{"formula": "GaSn2Sb", "sg": "I-42d", "case": "(110) surface, 4.5 Å film", "xc": "r²SCAN", "surface energy [J/m²]": 0.59}
{"formula": "ordered In0.5Ga1.5NAs", "sg": "R3m, No. 160", "xc": "LDA", "remark": "doubtful: it includes the strain energy of another functional's geometry", "formation energy from the elements [eV atom⁻¹]": -0.07}
{"formula": "NbCoB2", "sg": "Pnma", "case": "Zn substituting for Co, 1 in 8", "xc": "vdW-DF2", "remark": "doubtful: it includes the strain energy of another functional's geometry", "energy of substitution [eV]": 1.53}
{"formula": "AcPtI", "case": "I_Pt^{×} center in a sheet, supercell of 24 atoms", "xc": "r²SCAN", "thickness d from the bottommost to the topmost atom [Å]": 8.868, "average outward breathing displacement of the defect's nearest neighbours [Å]": 0.273, "largest host-atom relaxation distance [Å]": 0.304}
{"formula": "ordered Ge0.75Si0.25", "sg": "Pmc2_1, No. 26", "xc": "HSE", "computed smallest direct gap [eV]": 0.765}
{"formula": "SmVO3(001) surface", "sg": "Pnma, No. 62", "case": "8.1 Å slab", "xc": "GGA-PBEsol", "net magnetization [μ_B/atom]": 1.40}
{"formula": "MnFe3(0001) surface", "sg": "P6_3/mmc, No. 194", "case": "3.9 Å slab", "xc": "HSE", "net magnetization [μ_B/atom]": 3.27}
{"formula": "β-As2Te3", "sg": "R-3m", "case": "Y substituting for Te (3-fold site), 1 in 21", "experimental value": "undoped As2Te3 (C2/m): band gap 1.0 eV (298 K)", "xc": "r2SCAN+D3(BJ)", "computed widest band gap in the vicinity of the Fermi level [eV]": 0.464, "computed highest occupied to lowest unoccupied eigenvalue gap [eV]": 0.000}
{"formula": "rhombohedral potassium niobium oxide", "case": "Ra_K center, 1 in every 7 substituted", "xc": "HSE", "computed widest band gap in the vicinity of the Fermi level [eV]": 2.899, "computed highest occupied to lowest unoccupied eigenvalue gap [eV]": 0.000}
{"formula": "MnCo4Ni8", "sg": "C2/m", "case": "(100) surface, 11.7 Å film", "xc": "r²SCAN", "surface energy [J/m²]": 2.66}
{"formula": "MgCd2S2Se(100) surface", "sg": "Imm2, No. 44", "case": "8.3 Å slab", "xc": "HSE", "surface energy [J/m²]": 0.43}
{"formula": "TiNb3C2P2", "sg": "P3m1, No. 156", "case": "Bi_P center (next to 3 Nb and 3 Ti), 1 in every 8 substituted", "xc": "GGA-PBEsol", "energy of substitution [eV]": 3.32}